Computed values

## a-InGaZnO (In:Ga:Zn = 3:1:1), O atom (bonded to 3 In and 1 Zn; 3.89 Å from the defect) at interstitial H (charge -1; as H on metal; nearest metals In at 1.8 Å, In at 2.2 Å, Ga at 2.6 Å, In at 2.8 Å and In at 3.4 Å)
DFT (r2SCAN) results
remark: not checked against measurements; a learned potential made the glass; usually not the lowest form at this charge; includes a lasting rearrangement of the glass; without the cell's charged background, about 0.2 eV higher per unit of positive charge; with the core hole its sign may differ
O 1s binding energy shift without final-state effects, relative to the O average in the defect-free film: -0.54 eV
defect-induced initial-state shift in the O 1s binding energy of the same atom: -0.12 eV